- ordered Cd0.75Zn0.25Al2Te4 (P-4): r2SCAN+rVV10 energy of formation -0.55 eV/atom
- ordered TlI1.5Br0.5 (P4/nmm): DFT (r2SCAN) electronic permittivity 6.18
- Sc3TaC2 (R-3m): DFT (r2SCAN) width of the hyperbolic range of photon energy 0.00 eV, chroma C* 4, lightness L* 72, redness a* 4, yellowness b* 2, least plasma energy over polarisations 1.65 eV
- PdPt2CdIn2 (Cmmm): r2SCAN+rVV10 density 11.54 g/cm³, energy above competing phases 60 meV/atom, cohesive energy 4.38 eV/atom, states at Fermi level 0.34 per eV per atom